{"compound": "VB₂", "space_group": "#166", "system": "+0.8% uniaxial strain parallel to [0001]", "method": "DFT-PBEsol", "lowest optical phonon at the zone centre (negative if imaginary) [cm⁻¹]": 283.6}
{"compound": "Ga₃CuSb₂Se₂", "space_group": "#115", "system": "cell parameters taken from CuGa₃As₂Se₂", "method": "PET-OMat-S (machine-learned potential)", "lowest optical phonon at the zone centre (negative if imaginary) [cm⁻¹]": 18.93}
{"compound": "CSe₂", "space_group": "#205", "method": "vdW-DF2", "lowest optical phonon at the zone centre (negative if imaginary) [cm⁻¹]": 23.25}
{"compound": "MgGe₄Se₅", "space_group": "#12", "method": "SevenNet-l3i5 (machine-learned potential)", "lowest optical phonon at the zone centre (negative if imaginary) [cm⁻¹]": -67.45}
{"compound": "CuCo₃Ti₄", "space_group": "#47", "method": "PET-OMat-S (machine-learned potential)", "lowest optical phonon at the zone centre (negative if imaginary) [cm⁻¹]": -27.30}
{"compound": "MoNbS₃Se", "space_group": "#156", "method": "r²SCAN+D3(BJ)", "lowest optical phonon at the zone centre (negative if imaginary) [cm⁻¹]": 26.56}
{"compound": "Fe₂Pt", "space_group": "#225", "method": "DFT (LDA)", "lowest optical phonon at the zone centre (negative if imaginary) [cm⁻¹]": 167.8}
{"compound": "Al₄InN₅", "space_group": "#166", "system": "(0001) biaxial strain, ε = -1.6%", "method": "DFT (r2SCAN)", "lowest optical phonon at the zone centre (negative if imaginary) [cm⁻¹]": 123.7, "mean lattice thermal conductivity at 300 K [W/(m K)]": 24.45, "lattice thermal conductivity across the c axis at 300 K [W/(m K)]": 29.09, "lattice thermal conductivity along the c axis at 300 K [W/(m K)]": 15.15, "mean lattice thermal conductivity at 300 K with a single isotope of each element [W/(m K)]": 24.48}
{"compound": "Zr₄CN", "space_group": "#65", "system": "(010) biaxial strain, ε = +1%", "method": "hybrid DFT (HSE06)", "lowest optical phonon at the zone centre (negative if imaginary) [cm⁻¹]": 77.87}
{"compound": "ZnPdLaGe₂", "space_group": "#119", "method": "DFT-PBEsol", "lowest optical phonon at the zone centre (negative if imaginary) [cm⁻¹]": 39.31, "resistivity from phonons at 300 K (in the basal plane) [μΩ cm]": 22.53, "resistivity from phonons at 300 K (along c) [μΩ cm]": 29.09, "electron-phonon coupling constant λ": 0.338, "electrons' mean free path at 300 K [nm]": 9.338}
{"compound": "SrNiCu2", "space_group": "R3m", "method": "DFT (LDA)", "lowest optical phonon at the zone centre (negative if imaginary) [cm⁻¹]": 73.24}
{"compound": "Mn3Ir", "space_group": "Pm-3n", "method": "DFT (r2SCAN)", "remark": "not the ground state; doubtful", "lowest optical phonon at the zone centre (negative if imaginary) [cm⁻¹]": 75.53}
{"compound": "InAuPd₄", "space_group": "#12", "system": "under an applied pressure of 3 GPa", "method": "PET-MAD-S 1.6 (machine-learned potential)", "lowest optical phonon at the zone centre (negative if imaginary) [cm⁻¹]": 96.59}
{"compound": "Pb₄PdPt", "space_group": "#123", "method": "PET-OMAD-S (machine-learned potential)", "lowest optical phonon at the zone centre (negative if imaginary) [cm⁻¹]": 33.30}
{"compound": "AlGa₂In₂Sb₅", "space_group": "#44", "method": "DFT-PBEsol", "lowest optical phonon at the zone centre (negative if imaginary) [cm⁻¹]": 37.64}
{"compound": "L21 AlCo₂Ti", "method": "SevenNet-0 (machine-learned potential)", "lowest optical phonon at the zone centre (negative if imaginary) [cm⁻¹]": 116.7}
{"compound": "Ru₃Ni₂", "space_group": "#166", "system": "cell parameters taken from Ni₂Cu₃", "method": "MACE-MPA-0 (machine-learned potential)", "lowest optical phonon at the zone centre (negative if imaginary) [cm⁻¹]": 94.10}
{"compound": "ZnCd₂SSe₂", "space_group": "#44", "method": "DFT-PBEsol", "lowest optical phonon at the zone centre (negative if imaginary) [cm⁻¹]": 41.57}
{"compound": "GaIrRuCa₂Si", "space_group": "#25", "system": "shear strain of +2.25% between the [010] and [100] directions", "method": "hybrid DFT (HSE06)", "lowest optical phonon at the zone centre (negative if imaginary) [cm⁻¹]": 131.0}
{"compound": "W₄S₅Se₃", "space_group": "#156", "method": "CHGNet 0.3.0+D3(BJ) (machine-learned potential)", "lowest optical phonon at the zone centre (negative if imaginary) [cm⁻¹]": 11.55}
{"compound": "CrMoN", "space_group": "#129", "method": "DFT-PBEsol", "lowest optical phonon at the zone centre (negative if imaginary) [cm⁻¹]": 112.7}
{"compound": "Zn₆Cu₂Ag₂LuLa", "space_group": "#44", "system": "(010) biaxial strain, ε = +0.8%", "method": "SevenNet-l3i5 (machine-learned potential)", "lowest optical phonon at the zone centre (negative if imaginary) [cm⁻¹]": 37.96}
{"compound": "TaCu₃S₃Te", "space_group": "#160", "system": "shear strain of +3.38% between the [0001] and [11̄00] directions", "method": "PET-MAD-S 1.6 (machine-learned potential)", "lowest optical phonon at the zone centre (negative if imaginary) [cm⁻¹]": 71.86}
{"compound": "RaS₂", "space_group": "#15", "system": "(001) biaxial strain, ε = -0.8%", "method": "HISS", "lowest optical phonon at the zone centre (negative if imaginary) [cm⁻¹]": 52.51}